{"formula": "tetragonal Ba2SnTiO6", "sg": "P4/mmm, no. 123", "case": "started as Pmmm", "xc": "SevenNet-l3i5+D3(BJ) (machine-learned potential)", "energy relative to the P4/mmm structure [meV/atom]": 0.00}
{"formula": "tetragonal AgBiSe2", "sg": "I4_1/amd, no. 141", "xc": "PBEsol", "energy relative to the P4/mmm structure [meV/atom]": -48.85}
{"formula": "Pb2ZrNbO6", "sg": "R3m", "xc": "rSCAN", "remark": "doubtful: it includes the strain energy of another functional's geometry", "energy relative to the P4/mmm structure [meV/atom]": -13.58}
{"formula": "tetragonal Ba2ZrTiO6", "sg": "P4/mmm, no. 123", "case": "started as Pmm2", "xc": "PBEsol", "energy relative to the P4/mmm structure [meV/atom]": 0.00}
{"formula": "tetragonal AgZn", "sg": "P4/mmm, no. 123", "case": "started as Cmmm", "xc": "rSCAN", "remark": "doubtful: it includes the strain energy of another functional's geometry", "energy relative to the P4/mmm structure [meV/atom]": 0.53}
{"formula": "rhombohedral Pb2SnTiO6", "sg": "R3m, no. 160", "xc": "PBEsol+U", "remark": "doubtful: it includes the strain energy of another functional's geometry", "energy relative to the P4/mmm structure [meV/atom]": -13.57}
{"formula": "Sr2ZrHfO6", "sg": "P4mm", "xc": "PBEsol", "energy relative to the P4/mmm structure [meV/atom]": -1.17}
{"formula": "monoclinic BaSrTi2O6", "sg": "Cm, no. 8", "xc": "SCAN", "remark": "doubtful: it includes the strain energy of another functional's geometry", "energy relative to the P4/mmm structure [meV/atom]": -1.43}
{"formula": "tetragonal Sr2ZrTiO6", "sg": "P4mm, no. 99", "xc": "rigid-ion Morse (force field)", "remark": "doubtful", "energy relative to the P4/mmm structure [meV/atom]": 12.65}
{"formula": "rhombohedral Pb2ZrTiO6", "sg": "R3m, no. 160", "xc": "SevenNet-l3i5 (machine-learned potential)", "energy relative to the P4/mmm structure [meV/atom]": -40.35}
{"formula": "rhombohedral ordered Mg0.75Zn0.25O", "sg": "R-3m, no. 166", "xc": "WC", "remark": "doubtful: it includes the strain energy of another functional's geometry", "energy relative to the P4/mmm structure [meV/atom]": 2.52}
{"formula": "Cd2SSe", "sg": "P4/mmm", "case": "started as Pmm2", "xc": "PBEsol", "energy relative to the P4/mmm structure [meV/atom]": 0.00}
{"formula": "orthorhombic SrCaZr2O6", "sg": "Imm2, no. 44", "xc": "PBEsol", "remark": "doubtful: it includes the strain energy of another functional's geometry", "energy relative to the P4/mmm structure [meV/atom]": -102.8}
{"formula": "hexagonal LiCuH2", "sg": "P6_3/mmc, no. 194", "xc": "r2SCAN+D3(BJ)", "remark": "doubtful: it includes the strain energy of another functional's geometry", "energy relative to the P4/mmm structure [meV/atom]": 74.31}
{"formula": "rhombohedral MoCo", "sg": "R-3m, no. 166", "xc": "LDA", "remark": "not the ground state; doubtful: it includes the strain energy of another functional's geometry", "energy relative to the P4/mmm structure [meV/atom]": 107.6}
{"formula": "cubic ordered Al0.5In0.5", "sg": "Pm-3m, no. 221", "xc": "r2SCAN", "remark": "doubtful", "energy relative to the P4/mmm structure [meV/atom]": 55.72}
{"formula": "NaPb", "sg": "R-3m", "xc": "optB88-vdW", "remark": "doubtful", "energy relative to the P4/mmm structure [meV/atom]": 56.59}
{"formula": "tetragonal Ca2ZrHfO6", "sg": "P4mm, no. 99", "xc": "PBE", "energy relative to the P4/mmm structure [meV/atom]": -52.70}
{"formula": "RuPd", "sg": "R-3m", "xc": "revTPSS", "remark": "doubtful: it includes the strain energy of another functional's geometry", "energy relative to the P4/mmm structure [meV/atom]": -43.26}
{"formula": "cubic NiCu", "sg": "Pm-3m, no. 221", "xc": "r2SCAN", "remark": "doubtful: it includes the strain energy of another functional's geometry", "energy relative to the P4/mmm structure [meV/atom]": 36.67}
{"formula": "NiAg", "sg": "Pm-3m", "xc": "rev-vdW-DF2", "remark": "doubtful: it includes the strain energy of another functional's geometry", "energy relative to the P4/mmm structure [meV/atom]": 19.15}
{"formula": "rhombohedral TiW", "sg": "R-3m, no. 166", "xc": "PW91", "remark": "doubtful: it includes the strain energy of another functional's geometry", "energy relative to the P4/mmm structure [meV/atom]": 112.6}
{"formula": "AuIn", "sg": "P4/mmm", "case": "started as Cmmm", "xc": "PBEsol", "energy relative to the P4/mmm structure [meV/atom]": -0.13, "shear modulus (Hill average) [GPa]": 17.11, "Young's modulus (Hill average) [GPa]": 48.64, "elastic constant C11 [GPa]": 119.8, "elastic constant C12 [GPa]": 97.77, "elastic constant C13 [GPa]": 88.03}
{"formula": "rhombohedral ordered W0.5Mo0.5", "sg": "R-3m, no. 166", "xc": "PBEsol", "remark": "doubtful: it includes the strain energy of another functional's geometry", "energy relative to the P4/mmm structure [meV/atom]": 406.1}